At the DD-PBE0 level, a single Cl-for-O substitution in an amorphous oxide with cation composition In:Ga:Zn = 2:1:2 (remark: a learned potential made the glass; not checked against measurements) shows a standard deviation over sites of the reaction energy for filling the O vacancy from ½Cl₂ (charge 0 when empty, +1 when filled, Fermi level at the CBM) of 0.38 eV and a standard deviation over sites of the reaction energy for filling the O vacancy from ½Cl₂ (charge +2 when empty, +1 when filled, Fermi level at the CBM) of 0.57 eV.
At the r2SCAN level, a single F-for-O substitution in an amorphous oxide with cation composition In:Ga:Zn = 2:1:1 (remark: a learned potential made the glass; not checked against measurements) shows a standard deviation over sites of the reaction energy for filling the O vacancy from ½F₂ (charge 0 when empty, +1 when filled, Fermi level at the CBM) of 0.28 eV and a standard deviation over sites of the reaction energy for filling the O vacancy from ½F₂ (charge +2 when empty, +1 when filled, Fermi level at the CBM) of 0.39 eV.